DFT results

According to r2SCAN, ordered Sr0.5Ca0.5N (space group C2/m, No. 12) (remark: without LO-TO splitting) has a highest zone-center phonon frequency of 1498 cm-1. At the r2SCAN level, Cd4Al6O12S (space group I-43m) (remark: without LO-TO splitting) shows a highest zone-center phonon frequency of 864 cm-1. According to r²SCAN+U, MoSb4O12 (space group I4/mmm, No. 139) (remark: without LO-TO splitting) has a highest zone-center phonon frequency of 833 cm-1. According to r2SCAN, CdCsAsO4 (space group P21/m, No. 11) (remark: without LO-TO splitting) has a highest zone-center phonon frequency of 842 cm-1. At the r²SCAN+rVV10 level, Bi2ZnCaSr (space group Cmc21, No. 36) (remark: without LO-TO splitting) shows a highest zone-center phonon frequency of 230 cm-1. According to r2SCAN, SnCu4P10 (space group R3m, No. 160) (remark: without LO-TO splitting) has a highest zone-center phonon frequency of 494 cm-1. At the r²SCAN+U level, GaInFeF6 (space group C2, No. 5) (remark: without LO-TO splitting) shows a highest zone-center phonon frequency of 510 cm-1. According to r2SCAN, wurtz-stannite copper zinc silicon sulfide (remark: without LO-TO splitting) has a highest zone-center phonon frequency of 516 cm-1.